Within r2SCAN+rVV10, Se_S⁰ (site 3 of 7) in Mo₃VS₇Se in #8 (24 atoms per supercell) is found to have a density of states within about 0.4 eV of the Fermi level of 0.240 states/eV per atom.

P_Ge (site 3 of 3) in SnSi₄C₂Ge₃ in #8 (substitution level 1/9) was studied in DFT-r2SCAN, where its density of states within about 0.4 eV of the Fermi level equals 0.094 states/eV per atom.

Within GFN1-xTB (tight binding), TaSi₄C₅ in #156 (remark: doubtful: the average over energy may be far from the value at the Fermi level itself, and can even change the other way) is found to have a density of states within about 0.4 eV of the Fermi level of 0.209 states/eV per atom.

Within DFT-r2SCAN, Ti₂VW₃N₆ in #44 (remark: doubtful) is found to have a density of states within about 0.4 eV of the Fermi level of 0.202 states/eV per atom.

P_N (next to 3 Hf and 3 Ti) in Ti₂HfCN₂ in #156 (25% P-doped) was studied in MS2, where its density of states within about 0.4 eV of the Fermi level equals 0.317 states/eV per atom.

Within AM05, V₂H in #141 is found to have a density of states within about 0.4 eV of the Fermi level of 0.678 states/eV per atom.

GeSi₆C in #6 was studied in DFT-PBEsol, where its density of states within about 0.4 eV of the Fermi level equals 0.111 states/eV per atom.

Sn3Ge2Si in P3m1 was studied in DFT (LDA), where its density of states within about 0.4 eV of the Fermi level equals 0.148 states/eV per atom.

V_Sb⁰ in rocksalt YSb in #225 (32 atoms per supercell) was studied in DFT-PBEsol, where its density of states within about 0.4 eV of the Fermi level equals 0.271 states/eV per atom.

Within DFT-PBE, Zr₂AlC MAX phase in #194 is found to have a density of states within about 0.4 eV of the Fermi level of 0.404 states/eV per atom.

Within LAK, As_Si (next to 4 Sn) in Sn₂GeSi in #156 (substitution level 1/8) is found to have a density of states within about 0.4 eV of the Fermi level of 0.171 states/eV per atom.

A sheet of W₂MoReSe₄S₄ was studied in DFT-PBEsol (remark: doubtful), where its density of states within about 0.4 eV of the Fermi level equals 0.357 states/eV per atom and its spin polarisation near the Fermi level equals 18.66 %.

Ga_Al (next to 9 Al and 3 Cu) in CuAl₃ in #164 (substitution level 1/27) was studied in DFT-PBEsol, where its density of states within about 0.4 eV of the Fermi level equals 0.316 states/eV per atom.

Within PW91, Sb_Si in MoSiAs in #129 (substitution level 1/8) is found to have a density of states within about 0.4 eV of the Fermi level of 0.548 states/eV per atom.

Within DFT-r2SCAN, W₃Mo₂Si₁₀ in #69 is found to have a density of states within about 0.4 eV of the Fermi level of 0.096 states/eV per atom.

O_N (next to 3 Hf and 3 Zr) in HfZr₂CN₂ in #156 (substitution level 1/8) was studied in DFT-r2SCAN, where its density of states within about 0.4 eV of the Fermi level equals 0.272 states/eV per atom.

V_C⁰ in alpha-YC₂ (24 atoms per supercell) was studied in rSCAN, where its density of states within about 0.4 eV of the Fermi level equals 0.235 states/eV per atom.

Within DFT-r2SCAN, PdSe₂ in #205 is found to have a density of states within about 0.4 eV of the Fermi level of 0.540 states/eV per atom.

KNi2Se2 in I4/mmm was studied in DFT-PBEsol, where its density of states within about 0.4 eV of the Fermi level equals 1.044 states/eV per atom.

Ge in Ia-3 was studied in GFN1-xTB (tight binding), where its density of states within about 0.4 eV of the Fermi level equals 0.208 states/eV per atom.

Within r2SCAN+rVV10, Ti_Hf (15-fold site) in Hf₃Co₂Si₃ in #63 (16.7% Ti-doped) is found to have a density of states within about 0.4 eV of the Fermi level of 0.684 states/eV per atom.

Within DFT-PBEsol, As_Si (next to 3 Pb and 1 Si) in PbSi₃ in #160 (4.76% As-doped) (remark: doubtful) is found to have a density of states within about 0.4 eV of the Fermi level of 0.199 states/eV per atom.

Within DFT-PBEsol, Ni₃Sn₃Bi in #8 is found to have a density of states within about 0.4 eV of the Fermi level of 0.454 states/eV per atom.

A neutral Hf vacancy in HfZr2N3 in I4/mmm (30-atom cell) was studied in DFT (LDA), where its density of states within about 0.4 eV of the Fermi level equals 0.265 states/eV per atom.

Within DFT (LDA), O_S (5-fold site) in Co₉S₈ in #139 (substitution level 1/16) is found to have a density of states within about 0.4 eV of the Fermi level of 0.459 states/eV per atom.

Hf_Zr in ZrTiN₂ in #123 (25% Hf-doped) was studied in DFT-r2SCAN, where its density of states within about 0.4 eV of the Fermi level equals 0.414 states/eV per atom.

Within DFT (LDA), Pd_Ag in L12 AgAu₃ in #221 (substitution level 1/8) is found to have a density of states within about 0.4 eV of the Fermi level of 0.280 states/eV per atom.

V_O⁰ (next to 2 Ru and 1 W) in WRuO₄ in #113 (24 atoms per supercell) was studied in vdW-DF2, where its density of states within about 0.4 eV of the Fermi level equals 0.288 states/eV per atom.

Sr₄InBi in #99 was studied in DFT-PBE (remark: doubtful), where its density of states within about 0.4 eV of the Fermi level equals 0.764 states/eV per atom.

Within rVV10, S_Ta⁰ (next to 6 S) in WTaS₃Se in #156 (36 atoms per supercell) is found to have a density of states within about 0.4 eV of the Fermi level of 0.282 states/eV per atom.

TiMoN₂ in #187 was studied in DFT (LDA), where its density of states within about 0.4 eV of the Fermi level equals 0.511 states/eV per atom.

Ru_Fe (next to 8 Fe) in Fe₉Co₇ in #221 (11.1% Ru-doped) was studied in DFT-r2SCAN, where its density of states within about 0.4 eV of the Fermi level equals 0.337 states/eV per atom, its spin polarisation near the Fermi level equals -12.08 %, its net spin moment of the cell equals 37.97 μB and its largest spin moment on one atom equals 3.105 μB.